Calculated properties

At the HSE06 hybrid DFT level, ScAl3N4 [Pm] shows a calculated smallest direct gap of 5.055 eV.
According to DFT (PBEsol), Ti2CSi [Pmn2_1] has a D(E) averaged from about 0.2 eV below to about 0.2 eV above EF of 0.358 states/eV per atom, a VRH shear modulus G of 104.5 GPa, a Hill-averaged Young's modulus of 259.6 GPa, a Poisson's ratio νH in the Hill approximation of 0.242, a speed of sound (longitudinal, polycrystalline) of 8.074 km/s and a shear sound speed (polycrystalline) of 4.712 km/s.
According to DFT (PBEsol), LiAg [R-3m] has an electrical resistivity at 300 K of 5.5 μΩ·cm.
According to r2SCAN meta-GGA, β-Ga2Se3 (+1.6% biaxial strain in the (001) plane, other dimensions held) has a calculated band-gap energy of 1.57 eV. As measured, unstrained Ga2Se3 (β, Cc) has a band gap of 1.98 eV (300 K, electrical).